Computed values

(101) face of α-cristobalite (SiO<sub>2</sub>) bearing 4.9 single silanols (≡Si–OH) per square nanometre, reaction Y-O-H* + SiCl4 → Y-O-SiCl3* + HCl (next cycle's ligand exchange; following O-H* + YCp3 → O-Y(C5H5)2* + CpH and then O-Y(C5H5)2* + H2O → O-Y(C5H5)(OH)* + CpH and then O-Y(C5H5)(OH)* + H2O → O-Y(OH)2* + CpH; the grafted Y is bonded to three O and one OH of the surface), A<sub>cell</sub> = 1.63 nm² by HSE06-D3(BJ)//r²SCAN+rVV10 (remark: not checked against measurements; a surface group had already gained or lost an atom, unlike in the equation; the starting fragment isn't quite the equation's) => pre-reaction adsorption energy (negative = energetically favorable) -1.13 eV, overall reaction energy ΔE (isolated reactants → isolated products) -1.09 eV, ΔE (separated reactants → adsorbed products, before desorption) -1.60 eV, ΔE for desorption of the volatile product 0.52 eV
clean MgO(100) surface, ligand transfer O* + WOF4 → O-WOF3* + F*, which hands F to a top Mg atom (originally bonded to 5 O), 1.41 nm² slab cell by HSE06-D3(BJ)//r²SCAN+rVV10 (remark: not checked against measurements) => adsorption energy of the reactant in the initial state, negative when bound -3.00 eV, energy of the product relative to the separated reactants -0.56 eV
NH<sub>2</sub>/NH-terminated β-Si<sub>3</sub>N<sub>4</sub>(0001) (6.0 and 6.0 nm⁻², respectively), reaction N-SiI3* + NH3 → N-SiI2(NH2)* + HI (co-reactant's ligand exchange; following N-H* + SiI4 → N-SiI3* + HI; the grafted Si is bonded to one NH of the surface), A<sub>cell</sub> = 1.50 nm² by rev-vdW-DF2//r²SCAN+rVV10 (remark: not checked against measurements) => pre-reaction adsorption energy (negative = energetically favorable) -0.44 eV, overall reaction energy ΔE (isolated reactants → isolated products) 0.19 eV, reaction energy ΔE at the best site sampled, with reactants and products at infinite separation 0.11 eV, ΔE (separated reactants → adsorbed products, before desorption) -0.14 eV, ΔE for desorption of the volatile product 0.34 eV
amorphous Al2O3 with 7.2 OH per nm², reaction O-H* + WF6 → O-WF5* + HF (first ligand exchange), 1.11 nm² cell by HSE06-D3(BJ)//r²SCAN+rVV10 (remark: not checked against measurements; one patch of a glass that a learned potential made; other bonds change too) => ΔE<sub>ads</sub> before reaction (negative if bound) -1.34 eV, reaction energy ΔE, separated reactants → separated products -1.11 eV, reaction energy ΔE, separated reactants → adsorbed products (before desorption) -1.66 eV, energy cost of desorbing the gaseous product from the surface 0.56 eV
bare hexagonal La2O3(0001), etch step CHF3(g) → CHF2 (on 1 La and 1 O) + F (on 3 La), with the surface's La-O formed (CHF3 breaking its C-F bond), 1.20 nm² cell by HSE06-D3(BJ)//r²SCAN+rVV10 (remark: not checked against measurements) => energy of adsorption before reaction (negative = favourable) -0.35 eV, energy change on forming the product from the separated reactants -1.95 eV
bare (001) face of tetragonal-phase SrTiO<sub>3</sub>, terminated by a TiO<sub>2</sub> plane, etch step ClF3(g) → Cl (on 2 O) + 3 F (each on 1 Ti) (ClF3 breaking its Cl-F bond), 1.21 nm² slab cell by r²SCAN+rVV10 (remark: not checked against measurements) => adsorption energy of the reactant in the initial state, negative when bound -2.37 eV, energy of the product relative to the separated reactants -5.54 eV
InAs(110) clean surface, reaction Si2Cl6 → SiCl3* + SiCl3* (dissociative adsorption; SiCl3 = trichlorosilyl), in-plane supercell area 1.57 nm² by r²SCAN+rVV10 (remark: not checked against measurements) => ΔE<sub>ads</sub> before reaction (negative if bound) -0.83 eV, E(product) − E(separated reactants) -1.38 eV
LaF3(0001), ligand transfer F* + GeCl4 → Cl* + GeFCl3, which hands Cl to a top La atom (originally bonded to 9 F), 1.33 nm² cell by RPBE//r²SCAN+rVV10 (remark: not checked against measurements; other bonds change too) => adsorption energy of the reactant in the initial state, negative when bound 0.64 eV, overall reaction energy, separated reactants to separated products 0.16 eV, reaction energy before product desorption, relative to the separated reactants 0.54 eV, desorption energy of the gaseous reaction product -0.39 eV
HfF4(100), ligand transfer F* + Sn(acac)2 → acac* + SnF(acac), which hands acac to a top Hf atom (originally bonded to 6 F), 1.52 nm² cell by rev-vdW-DF2//r²SCAN+rVV10 (remark: not checked against measurements) => adsorption energy of the reactant in the initial state, negative when bound -1.64 eV, overall reaction energy, separated reactants to separated products -1.18 eV, reaction energy before product desorption, relative to the separated reactants -1.28 eV, desorption energy of the gaseous reaction product 0.11 eV, reaction energy from the separated reactants to the separated products, in the surface's lowest form found -1.26 eV
amorphous Si2N2O with 1.7 NH2, 3.4 OH and 3.4 NH per nm², etch step (*N)(*O)2SiF + HCl(g) → (*N)(*O)SiClF + *OH (HCl breaking the Si-O back bond), at the Si that starts bonded to F at 1.59, O at 1.62, O at 1.62 and N at 1.70 Å, whose 1.62 Å bond breaks, 1.18 nm² cell by r²SCAN+rVV10 (remark: not checked against measurements; a proton is already shared or passed in the adsorbed state; one patch of a glass that a learned potential made; one site of one small amorphous model; the surface is metastable, as it has a lower form) => energy of adsorption before reaction (negative = favourable) -0.72 eV
bare InSb(110), reaction SiH4(g) → SiH3* + H* (dissociative adsorption; SiH3 goes to the Sb atom and H to the In atom) at two bonded surface atoms (bare In and bare Sb), in-plane supercell area 1.80 nm² by rev-vdW-DF2//r²SCAN+rVV10 (remark: not checked against measurements) => ΔE<sub>ads</sub> before reaction (negative if bound) -0.25 eV, E(product) − E(separated reactants) 0.75 eV, reaction energy relative to the separated reactants, product at the best site found -0.07 eV
bare GaN(11-20), reaction Mg(C5H5)2(g) → MgC5H5* + C5H5* (dissociative adsorption; MgC5H5 goes to the Ga atom and C5H5 to the N atom) at two bonded surface atoms (bare Ga and bare N), in-plane supercell area 1.14 nm² by r²SCAN+rVV10 (remark: not checked against measurements) => ΔE<sub>ads</sub> before reaction (negative if bound) -1.50 eV
a-AlOF, ligand transfer F* + GeCl4 → Cl* + GeFCl3, which hands Cl to a top Al atom (originally bonded to 4 F and 2 O), 1.39 nm² slab cell by rev-vdW-DF2//r²SCAN+rVV10 (remark: not checked against measurements; one site of one small amorphous model; the starting site has a lower form) => adsorption energy of the reactant in the initial state, negative when bound -0.41 eV, overall reaction energy, separated reactants to separated products 0.44 eV, reaction energy before product desorption, relative to the separated reactants -0.37 eV, desorption energy of the gaseous reaction product 0.81 eV
fluorinated wz-ZnO(10-10), 11.9 F nm⁻², ligand transfer F* + SiFCl3 → Cl* + SiF2Cl2, which hands Cl to a top Zn atom (originally bonded to 4 F and 1 O), 1.34 nm² slab cell by RPBE//r²SCAN+rVV10 (remark: not checked against measurements; the surface is metastable, as it has a lower form) => adsorption energy of the reactant in the initial state, negative when bound 0.34 eV, overall reaction energy, separated reactants to separated products -0.88 eV, reaction energy before product desorption, relative to the separated reactants -0.47 eV, desorption energy of the gaseous reaction product -0.41 eV
bare bixbyite Sc2O3(111), ligand transfer O* + Hacac → O-H* + acac*, which hands acac to a top Sc atom (originally bonded to 5 O), 1.67 nm² cell by ωB97M-V//r²SCAN+rVV10 (remark: not checked against measurements) => adsorption energy of the reactant in the initial state, negative when bound -1.69 eV, energy of the product relative to the separated reactants -2.41 eV, ΔE<sub>rxn</sub> from separated reactants to product, lowest-energy surface structure found -2.72 eV
Si(111) with one F on each top Si atom, etch step ClF(g) → Cl (on the site's own Si) + F (on the site's own Si), with the surface's Si-Si (the named bond) and Si-F parted, and Si-F formed (the first reaction of ClF near the Si-Si back bond of (*Si)3SiF), 1.15 nm² slab cell by HSE06-D3(BJ)//r²SCAN+rVV10 with a CCSD(T) cluster correction (remark: not checked against measurements) => adsorption energy of the reactant in the initial state, negative when bound -0.08 eV, energy of the product relative to the separated reactants -3.86 eV
Ge(100)(2×1)-H, one H atop each dimer atom, etch step (*Ge)2GeI2 + I(g) → (*Ge)GeI3 + *Ge• (I• breaking the Ge-Ge back bond; once the site has reacted with 1 HI), 1.28 nm² slab cell by r²SCAN+rVV10 (remark: not checked against measurements; without the halogen atom's spin-orbit coupling) => adsorption energy of the reactant in the initial state, negative when bound -0.69 eV, energy of the product relative to the separated reactants -0.92 eV
Ge(001)-2x1:H, reaction SiHCl3(g) + H* → SiHCl2* + HCl(g) (exchange with a surface group; the molecule's Si atom gives one of its own H atoms to the leaving group, and takes the surface's) at a surface Sn atom next to Ge, in-plane supercell area 2.56 nm² by HSE06-D3(BJ)//r²SCAN+rVV10 (remark: not checked against measurements) => ΔE<sub>ads</sub> before reaction (negative if bound) -0.48 eV, reaction energy ΔE, separated reactants → separated products 0.15 eV, reaction energy ΔE, separated reactants → adsorbed products (before desorption) -0.01 eV, energy cost of desorbing the gaseous product from the surface 0.16 eV
bare InN(10-10), reaction NH2N(CH3)2(g) → NH2* + N(CH3)2* (dissociative adsorption; NH2 goes to the In atom and N(CH3)2 to the N atom) at two bonded surface atoms (bare In and bare N), in-plane supercell area 1.61 nm² by HSE06-D3(BJ)//r²SCAN+rVV10 (remark: not checked against measurements; a carrier lies partly on the slab's underside) => ΔE<sub>ads</sub> before reaction (negative if bound) -2.01 eV, E(product) − E(separated reactants) -2.24 eV
Si0.5Ge0.5(100)-(2×1), with one Cl on each dimer atom, etch step (*Ge)(*Si)GeCl2 + H(g) → (*Si)GeHCl2 + *Ge• (H• breaking the Ge-Ge back bond; once the site has reacted with 1 Cl2), at a site with one Ge that starts bonded to Cl at 2.18, Cl at 2.27, Si at 2.44 and Ge at 2.52 Å, whose 2.52 Å bond breaks, 1.22 nm² cell by RPBE//r²SCAN+rVV10 (remark: not checked against measurements; includes the strain of a crowded layer; one random arrangement of the alloy) => energy of adsorption before reaction (negative = favourable) 0.07 eV, reaction energy at the most favourable site found (product relative to separated reactants) -1.62 eV
GaF3(01-12) at its fivefold site, ligand transfer F* + SiHCl(CH3)2 → H* + SiFCl(CH3)2, which hands H to a top Ga atom (originally bonded to 5 F), 2.01 nm² cell by RPBE//r²SCAN+rVV10 (remark: not checked against measurements) => adsorption energy of the reactant in the initial state, negative when bound -0.12 eV, overall reaction energy, separated reactants to separated products -0.38 eV, reaction energy before product desorption, relative to the separated reactants 0.51 eV, desorption energy of the gaseous reaction product -0.88 eV
bare TiO<sub>2</sub> anatase (001), etch step CH3F(g) → CH3 (on 1 O) + F (on 1 Ti), with the surface's Ti-O parted (CH3F breaking its C-F bond), 1.28 nm² slab cell by r²SCAN+rVV10 (remark: not checked against measurements; the surface is metastable, as it has a lower form) => adsorption energy of the reactant in the initial state, negative when bound -0.71 eV, energy of the product relative to the separated reactants -2.58 eV
hydroxylated m-ZrO<sub>2</sub>(-111) with 4.5 bridging OH per nm², reaction O-Ti(OiPr)3* + H2O → O-Ti(OH)(OiPr)2* + iPrOH (co-reactant's ligand exchange; following O-H* + Ti(OiPr)4 → O-Ti(OiPr)3* + iPrOH; the grafted Ti is bonded to two O of the surface), A<sub>cell</sub> = 1.33 nm² by rev-vdW-DF2//r²SCAN+rVV10 (remark: not checked against measurements) => pre-reaction adsorption energy (negative = energetically favorable) -0.55 eV, overall reaction energy ΔE (isolated reactants → isolated products) 0.29 eV, reaction energy ΔE at the best site sampled, with reactants and products at infinite separation 0.17 eV, ΔE (separated reactants → adsorbed products, before desorption) 0.20 eV, ΔE for desorption of the volatile product 0.09 eV
bare cubic zinc-blende ZnS(110), etch step NF3(g) → F (on 1 Zn) + NF2 (on 1 S) (NF3 breaking its N-F bond), 1.22 nm² slab cell by ωB97M-V//r²SCAN+rVV10 (remark: not checked against measurements) => adsorption energy of the reactant in the initial state, negative when bound -0.28 eV, energy of the product relative to the separated reactants -0.23 eV